DFT results

Q: What does PET-OMat-S (machine-learned potential) give for ordered Cd0.5Zn0.5Te (space group Pna21, orthorhombic) (-1.2% uniaxial strain parallel to [001])?
A: The volume is 33 Å³/atom.

Task: estimate the LDA (VWN) result for TmCsS2 (space group R-3m, rhombohedral).
Answer: largest spin moment on one atom 1.629 μB

Q: What does DFT-PBEsol give for FeMn (space group P4/nmm, tetragonal)?
A: The formation energy is 0.1 eV/atom.

Q: What does BEEF-vdW give for Zr2SnSe6 (space group P-31m) (remark: doubtful: the gap is so narrow that the bands may be crossed or inverted)?
A: The calculated band gap is 0.1 eV.

Task: estimate the MACE-MPA-0 (machine-learned potential) result for cubic VBaO3 (-3% uniaxial strain parallel to [111]).
Answer: volume 13 Å³/atom

Task: estimate the DFT (r2SCAN) result for Nb2NaKO6 (space group Amm2, orthorhombic).
Answer: formation energy -2.8 eV/atom

Task: estimate the DFT-PBEsol result for Ta2NaLiO6 (space group Amm2, orthorhombic).
Answer: volume 12 Å³/atom

Task: estimate the PBEsol+DMFT result for Co4MoHf5 (space group P4/mmm, tetragonal).
Answer: largest lasting moment of a d shell in the paramagnet 0.524 μB, largest instantaneous moment of a d shell 1.746 μB and mass enhancement of the quasiparticles 1.653

Task: estimate the r2SCAN+SOC result for AlFeGe (space group Pnma, orthorhombic).
Answer: calculated band gap 0.0 eV

Task: estimate the SevenNet-0 (machine-learned potential) result for CoZn2Nb (space group P4/mmm, tetragonal).
Answer: shear modulus (Hill average) 34.13 GPa, Young's modulus (Hill average) 96.07 GPa, elastic constant C11 219.9 GPa, elastic constant C12 174.4 GPa, elastic constant C13 130.2 GPa and elastic constant C33 246.2 GPa

Q: What does PET-MAD-S 1.6 (machine-learned potential) give for triclinic CaGe2O5 (+2% biaxial strain parallel to (010))?
A: The energy relative to the unstrained cell is 8.001 meV/atom and the mean in-plane stress, positive in tension is 5.479 GPa.

Task: estimate the hybrid DFT (HSE06) result for VPbO3 (space group P21/m, monoclinic).
Answer: net magnetic moment 0.2 μB/atom

Task: estimate the DFT-PBEsol result for In3GaAs4 (space group Amm2) (+3% biaxial strain in the (001) plane).
Answer: longest distance from As to its first shell of neighbours 2.716 Å and strain normal to the (001) plane -2.812 %

Task: estimate the MACE-MPA-0 (machine-learned potential) result for Cr4V3 (space group R-3, rhombohedral).
Answer: volume 12 Å³/atom

Q: What does DFT-PBEsol give for Co6FeHf2 (space group C2/m, monoclinic)?
A: The formation energy is -0.3 eV/atom.

Task: estimate the DFT (r2SCAN) result for MnScSe3 (space group Pnma, orthorhombic).
Answer: volume 21 Å³/atom

Task: estimate the mBJ result for ordered Si0.5Ge0.3Sn0.2 (space group Cm, monoclinic).
Answer: hole mass (harmonic mean over directions) 0.189 m_e

Task: estimate the hybrid DFT (HSE06) result for Ga4AlB3As8 (space group Pmm2).
Answer: calculated smallest direct gap 1.032 eV

Task: estimate the rev-vdW-DF2 result for CuClI (space group P-1, triclinic) (-0.75% uniaxial strain parallel to [100]).
Answer: density of states within about 0.2 eV of the Fermi level 0.578 states/eV per atom

Task: estimate the DFT-PBEsol result for ZnPbSn4Se6 (space group C2/m, monoclinic).
Answer: reflectance at 589 nm 60.08 %, refractive index at 589 nm 4.947, extinction coefficient at 589 nm 3.769, refractive index at 193 nm 1.258 and extinction coefficient at 193 nm 1.670

Q: What does DFT-PBEsol give for In2Si2O7 (space group P21/m) (+1.5% uniaxial strain along [100], other dimensions held)?
A: The energy relative to the unstrained cell is 1.448 meV/atom and the uniaxial stress, positive in tension is 3.067 GPa.

Task: estimate the SCAN result for MnWTi (space group I4mm, tetragonal).
Answer: density of states within about 0.2 eV of the Fermi level 0.415 states/eV per atom and mean Fermi velocity 5.515 10⁵ m/s

Task: estimate the r2SCAN+rVV10+SOC result for Ti3VS4Te4 (space group P3m1, trigonal).
Answer: calculated band gap 0.0 eV

Q: What does DFT-PBEsol give for CoAu5 (space group Cmmm, orthorhombic) (FM state)?
A: The lattice constant a is 4.005 Å, the lattice constant b is 12.02 Å, the lattice constant c is 4.003 Å, the density is 17.98 g/cm³ and the mean distance to the nearest neighbour is 2.792 Å.

Q: What does DFT (r2SCAN) give for In2Sb2Al3As7 (space group R3m)?
A: The density of states within about 0.4 eV of the Fermi level is 0.297 states/eV per atom.

Q: What does DFT-PBEsol give for NaRb2NF6 (space group Fm-3m, cubic)?
A: The calculated smallest direct gap is 2.969 eV.

Task: estimate the MS-PBEl result for Co3Cr (space group Pm-3m, cubic).
Answer: volume 10 Å³/atom

Task: estimate the DFT-PBEsol result for Mn8Ge (space group I4/mmm) (+1.6% biaxial strain in the (001) plane, other dimensions held).
Answer: density of states within about 0.2 eV of the Fermi level 1.229 states/eV per atom, energy relative to the unstrained cell 9.479 meV/atom and mean in-plane stress, positive in tension 8.520 GPa

Task: estimate the PET-MAD-S 1.6 (machine-learned potential) result for Sn4Cu3Au (space group C2/m, monoclinic) (-0.8% biaxial strain parallel to (100)).
Answer: volume 20 Å³/atom

Task: estimate the PET-OMAD-S (machine-learned potential) result for Cu2Sr2O5 (space group Pbam, orthorhombic) (-3% uniaxial strain parallel to [001]).
Answer: volume 12 Å³/atom

Task: estimate the LC-ωPBE result for HfMnCu2S4 (space group I-42m, tetragonal).
Answer: largest spin moment on one atom 4.474 μB

Task: estimate the hybrid DFT (HSE06) result for SnHg2STe2 (space group P-3m1).
Answer: density of states within about 0.2 eV of the Fermi level 0.231 states/eV per atom